Computed values

Formula  Space group  System  Method  Remark  Result
one Ar atom on free-standing graphene with a divacancy whose 4 rim atoms each carry one H  -  -  transition-state theory on rev-vdW-DF2 on r2SCAN+rVV10 geometries  not checked against measurements; rough, by a factor of ten or more; no tunnelling  log10 of the permeation rate per pore in s⁻¹ from the gas at 1 bar and 25 °C -93.3; log10 of the permeation rate per pore in s⁻¹ from the gas at 1 bar and 400 °C -38.1
gaseous AlH3(AsH3)  -  name: (arsine)trihydridoaluminium  binary-encounter-Bethe (BEB) theory on G0W0 levels//ωB97X-D3(BJ)  not checked against measurements  12 eV total electron ionisation (EI) cross-section 0.608 Å²; 15 eV total electron ionisation (EI) cross-section 2.17 Å²; 20 eV total electron ionisation (EI) cross-section 5.03 Å²; 30 eV total electron ionisation (EI) cross-section 8.27 Å²; 50 eV total electron ionisation (EI) cross-section 10.0 Å²; 70 eV total electron ionisation (EI) cross-section 9.87 Å²
HfZrO4  Pc  Rh on Hf's site, net spin 1 μB at charge -4 and 0 μB at charge -5, in a metastable form at charge -5  r²SCAN  it has rearranged away from the named sites; one charge is never the lowest (negative U); the host also self-traps holes; such barriers missed their lab check, and real ones can be far lower  Marcus barrier height for hole trapping at the defect with charge -5 2.46 eV
monoclinic ZrO2  P21/c  Sc on Zr's site next to Ta on Zr's site, in its lowest form at each charge  DD-r2SCAN  not checked against measurements  minimum principal component of the elastic dipole tensor for q = 0 (positive = expansive) -8.7 eV; intermediate eigenvalue of the elastic dipole tensor in charge state 0 (positive for lattice expansion) -6.1 eV; elastic dipole tensor, max. principal value (q = 0, > 0 for expansion) -4.4 eV
bare W(110)  -  Al atom (in AlCl2; bonded to 2 Cl, and to 4 W of the surface) of the adsorbed product of the step AlCl3 → AlCl2* + Cl*, coverage 0.88 per nm²  PBEsol ΔSCF on r2SCAN+rVV10 geometries  its lab check passed, but had no case like this; its calibration, in a metal, may not carry over; the product may have lower forms  E_B(Al 2p3/2) (E_F = 0, calibrated to one experimental line) 73.00 eV
atomic Cl adsorbed on Ru/Si-terminated CsCl-type RuSi(110) precovered with 13.4 O per nm²  -  0.97 nm² cell  RPBE//rev-vdW-DF2  the same calculation in rev-vdW-DF2 missed its lab check on clean surfaces; the surface itself rearranges; the layer rearranges into a higher form than its reference, and a lower one may exist; an adsorbed state may be short-lived; the layer has a lower arrangement that the search missed; may include a further rebuilding of the surface  ΔE_ads (negative for stable adsorption) -2.48 eV; adsorption energy difference from the bare surface (positive if weaker) 0.04 eV
distorted, bare (100) slab of cubic TaN  -  N atom (bonded to H and 2 C, and to Ta of the surface) of intact adsorbed HNMe2, surface coverage 0.65 nm⁻²  PBEsol ΔSCF on r2SCAN+rVV10 geometries  not checked against measurements; the thin slab distorts; the surface is metastable, as it has a lower form; the slab is probably too thin, so it may be 0.4 eV off  core-level N 1s binding-energy shift (relative to N bonded to H and 2 C in gaseous HNMe2, after adding the adsorbate-free surface's work function) -0.36 eV
β-Ga2O3 (C2/m) with Ta on 2.5% of the Ga sites (9.5×10²⁰ cm⁻³)  -  periodic array of neutral dopants, site beside 6 O, at the undoped r2SCAN lattice, site symmetry m, no spin-orbit coupling  r²SCAN  not checked against measurements  ε_F − ε_c for the undoped host with a jellium background at matched electron concentration 1.046 eV
diffusion of the Al self-interstitial along the coincidence interface of NiAl(110) with O-terminated α-quartz SiO2(0001)  -  matched at 15:8 surface cells, rotated by 30°, SiO2 strained by 2.9% and 0.8%  GGA-PBEsol  the same calculation in r2SCAN missed its lab check; an idealized interface; the defect's lowest form includes an antisite, and might come apart  energy change on moving the defect from bulk NiAl to the boundary (negative if energetically favourable) -6.08 eV
gas-phase silylation Ti(CH3)2Cp2 + SiH4 → Ti(SiH3)(CH3)2Cp + CpH  -  -  r2SCAN-D4//ωB97X-D3(BJ)  not checked against measurements; part of the path wasn't followed, so the barrier may be higher  activation enthalpy ΔH‡ at 298 K for the singlet pathway from isolated reactants 200.4 kJ mol⁻¹
Re_6/SiO₂(101) (α-cristobalite, 2.4 OSiMe3 nm⁻², 2.4 OH nm⁻²)  -  putative global minimum, unreacted with the surface  rev-vdW-DF2  the same calculation in r2SCAN+rVV10 missed its lab check; an atom lies within the surface; may include a change of the surface itself; includes the cost of raising sunken adatoms to the surface; rests on an intact structure that is metastable against reacting with the surface  energy released per atom when isolated adatoms aggregate into the cluster (positive if exothermic) 4.43 eV; E_(N−1) + E_1 − E_N (adsorbed clusters and isolated adatom) 7.06 eV
alpha-aluminum(III) oxide  -  Na incorporated on the Al sublattice, M_tot = 2 μ_B at q = 0, M_tot = 1 μ_B at q = -1  HSE  -  ΔQ (0/-1) 1.51 amu^½ Å; ΔR_max between charge states 0 and -1 0.13 angstrom
beta-gallium sesquioxide  C2/m, No. 12  S incorporated on the O sublattice complexed with S incorporated on the O sublattice, charge +1, spin 1/2, on the O site with 3 Ga at a mean 1.91 Å and the O site with 3 Ga at a mean 1.91 Å, about Ci symmetry, nucleus: S with 3 Ga at 2.22 to 2.36 Å and 1 S at 2.44 Å, part of the defect and with the most spin, mean of 2 alike  PBEsol on HSE06 geometries  this charge is never the stable one; the isotropic part lacks core polarization  isotropic ³³S hyperfine constant 101 MHz; uniaxial hyperfine constant (A∥ − a)/2 of sulfur-33 34.4 MHz
added Y atom in a-Ni₅₀Ta₅₀  -  starting positions at the largest voids, after relaxation, mean over sites  r²SCAN  this method missed its lab check; a learned potential made the glass; other atoms move most in some hops; single hops understate the barrier to diffusion  single-hop diffusion barrier, easiest hop 1.91 eV
the reaction HCHO* → CH2* + O* on Rh(111) precovered with 1.9 (EtCp) per nm²  -  1.57 nm² cell  r2SCAN+rVV10//rev-vdW-DF2  the same calculation in rev-vdW-DF2 missed its lab check on clean surfaces' barriers; any barrier to entering the layer is left out; the slab's lower magnetic state isn't used  apparent activation energy relative to the gas-phase reactant -0.14 eV
ZrSiO4  I41/amd  P on Si's site next to a vacancy of O, charge 0, spin 1/2, about Cs symmetry, nucleus: O with 1 Si at 1.63 Å and 2 Zr at 2.12 to 2.28 Å, 5.77 Å from the atom with the most spin  DD-PBE0 on HSE06 geometries  -  isotropic part of the ¹⁷O hyperfine tensor -11.5 MHz; ¹⁷O anisotropic hfi parameter (A∥ − a)/2 -0.64 MHz; oxygen-17 quadrupole coupling constant (QCC) -2.99 MHz; Voronoi spin population of the atom 0.006 electrons